| Crystal | System | Theory | Remark | Result |
|---|---|---|---|---|
| amorphous AlOF (a-AlOF) | ligand transfer F* + SiCl3(CH3) → Cl* + SiFCl2(CH3), which hands Cl to a top Al atom (originally bonded to 4 F and 2 O), 1.39 nm^2 surface supercell | rev-vdW-DF2//r2SCAN+rVV10 | r2SCAN+rVV10 missed its lab check on barriers; one site of one small amorphous model; the barrier may be largely the molecule's release from another site; the starting site has a lower form | activation barrier (from the adsorbed state) 1.10 eV; transition-state energy (relative to the separated reactants) 0.54 eV; reverse barrier (from the adsorbed products) 1.36 eV; overall barrier (largest rise from any state to a later one, desorption included) 1.10 eV |
| low-density SiO2 glass | reaction Si-O + NH3 → Si-NH2 + H-O of one molecule with one Si-O bond, single typical site: bond length 1.63 Å, Si under attack with 4 O neighbors, departing O with 2 Si neighbors and a bond angle of 127° | r2SCAN+rVV10 | barely checked against measurements; the glass is a bond-switching model; other bonds change too; probably about 0.2 eV too low, to judge by coupled cluster on molecules; includes the molecule's move from another atom, where it may react more easily | activation barrier (from the molecule's lowest state beside the bond) 2.46 eV |